{"formula": "GaO", "sg": "P4₁2₁2, No. 92", "xc": "MACE-MPA-0+D3(BJ) (machine-learned potential)", "elastic modulus C11 [GPa]": 90.57, "elastic modulus C12 [GPa]": 123.9, "elastic modulus C13 [GPa]": 88.09, "elastic modulus C33 [GPa]": 193.2, "elastic modulus C44 [GPa]": 39.44}
{"formula": "Ti₂Fe₂Ir₂SnAl", "sg": "P4̄m2, No. 115", "case": "-3% uniaxial strain along [110]", "xc": "AM05", "average DOS within approximately ±0.2 eV of the Fermi level [states/eV per atom]": 0.394, "DOS spin polarization near EF [%]": 45.65, "maximum spin magnetic moment on a single atom [Bohr magnetons]": 0.573}
{"formula": "Os3Pd4", "sg": "C2/m", "case": "on the lattice of Fe3Pd4", "xc": "PBEsol+DMFT", "maximum dynamically screened moment of a d shell in the paramagnetic state [Bohr magnetons]": 0.033, "instantaneous d-shell moment (maximum over sites) [Bohr magnetons]": 0.807, "quasiparticle mass enhancement": 1.029}
{"formula": "LaScSb", "sg": "I4/mmm, No. 139", "xc": "r2SCAN meta-GGA", "mean atomic volume [Å^3/atom]": 29}
{"formula": "Ga₃BiTe₂", "sg": "I4/mmm, No. 139", "xc": "HSE06 hybrid DFT", "average DOS within approximately ±0.2 eV of the Fermi level [states/eV per atom]": 0.315}
{"formula": "CrFe₃", "sg": "P6̄m2, No. 187", "xc": "DFT (PBEsol)", "remark": "doubtful", "ΔE relative to R3̄m [meV atom⁻¹]": 8.61}
{"formula": "LuAlH6", "sg": "R-3m", "xc": "r2SCAN meta-GGA", "E_f [eV per atom]": -0.3}
{"formula": "ZrMo₂Se₈", "sg": "P3̄m1, No. 164", "xc": "r2SCAN meta-GGA", "orientationally averaged effective hole mass (harmonic average) [m0]": 0.504}
{"formula": "Ti4Ag3Au5", "sg": "I4mm", "xc": "MS0", "remark": "doubtful: the average over energy may be far from the value at the Fermi level itself, and can even change the other way", "average DOS within approximately ±0.4 eV of the Fermi level [states/eV per atom]": 0.395}
{"formula": "TiPdNi4", "sg": "F-43m", "case": "+2.4% uniaxial strain along [001]", "xc": "vdW-DF2", "average DOS within approximately ±0.2 eV of the Fermi level [states/eV per atom]": 1.177, "strain energy per atom [meV atom⁻¹]": 3.635, "stress along the uniaxial loading direction (positive for tension) [GPa]": 3.727}
{"formula": "Ni₈AgAu₃", "sg": "P6̄m2, No. 187", "xc": "DFT (PBEsol)", "net magnetization [μB per atom]": 0.3}
{"formula": "U2N3", "sg": "P-3m1", "xc": "r2SCAN meta-GGA", "net magnetization [μB per atom]": 0.6}
{"formula": "Sc3Y2Ga2N7", "sg": "R3m", "case": "+2.4% biaxial strain in the (0001) plane", "xc": "r2SCAN meta-GGA", "orientationally averaged effective hole mass (harmonic average) [m0]": 0.539, "strain energy per atom [meV atom⁻¹]": 17.87, "average in-plane normal stress (+ tensile, − compressive) [GPa]": 9.951}
{"formula": "Pb₅S₂SeTe₂", "sg": "I4mm, No. 107", "xc": "PET-MAD-S 1.6 (machine-learned potential)", "mean atomic volume [Å^3/atom]": 31}
{"formula": "Na₂LiPSe₄", "sg": "I4̄, No. 82", "xc": "HSE06 hybrid DFT", "mean atomic volume [Å^3/atom]": 25}
{"formula": "WMoSTe₃", "sg": "P3m1, No. 156", "xc": "rev-vdW-DF2", "mean atomic volume [Å^3/atom]": 23}
{"formula": "PbSe", "sg": "I4̄3m, No. 217", "experimental value": "PbSe (Fm-3m): refractive index 4.59 (at 3000 nm, 298 K, reflection coefficient)", "xc": "evGW0@r²SCAN", "strong-absorption onset (α = 10 μm⁻¹) [eV]": 3.491, "reflectivity R(λ = 589 nm) [%]": 13.37, "real part of the complex refractive index at 589 nm": 2.153, "k at 589 nm": 0.000, "real part of the complex refractive index at 193 nm": 1.547, "k at 193 nm": 2.478}
{"formula": "WFe₃Ni₄", "sg": "I4/mmm, No. 139", "case": "at 4 GPa", "xc": "r2SCAN meta-GGA", "computed band gap Eg [eV]": 0.0}
{"formula": "Na4Ba2SrCaBi4", "sg": "C2/m", "xc": "HSE06 hybrid DFT", "computed minimum direct band gap [eV]": 0.508, "orientationally averaged effective hole mass (harmonic average) [m0]": 0.105}
{"formula": "Sc₅SeS₄", "sg": "Immm, No. 71", "xc": "r²SCAN+SOC", "mean atomic volume [Å^3/atom]": 18}
{"formula": "WNi7", "sg": "Fm-3m", "xc": "DFT (PBEsol)", "mean atomic volume [Å^3/atom]": 11}
{"formula": "SrCu₆As₂", "sg": "P4/mmm, No. 123", "xc": "r2SCAN meta-GGA", "lattice constant a [Å]": 4.117, "c [Å]": 8.520, "crystal density [g cm⁻³]": 7.115, "mean nearest-neighbour (NN) spacing [Å]": 2.530}
{"formula": "AgPtAu₆", "sg": "I4/mmm, No. 139", "case": "+2.25% biaxial strain in the (110) plane, other dimensions held", "xc": "DFT (PBEsol)", "computed band gap Eg [eV]": 0.0}
{"formula": "In₃Te₄", "sg": "R3̄m, No. 166", "case": "+0.8% uniaxial strain along [1-100]", "xc": "HSE06+D3(BJ)", "average DOS within approximately ±0.2 eV of the Fermi level [states/eV per atom]": 0.185}